DFT results

Formula, Space group, System, Functional, Remark, ¹⁷⁷Hf isotropic hyperfine parameter a_iso [MHz], Axial part (A∥ − A_iso)/2 of the ¹⁷⁷Hf hyperfine tensor [MHz]
monoclinic hafnium dioxide, P2_1/c, "zirconium-on-hafnium substitution, charge -1, spin 1/2, about C1 symmetry, nucleus: Hf with 7 O at 2.07 to 2.25 Å, 3.32 Å from the atom with the most spin", r²SCAN on HSE06 geometries, "hardly checked against measurements for such a metal; the orbital term is left out, and may be large; the isotropic part lacks core polarization", -17.4, 2.70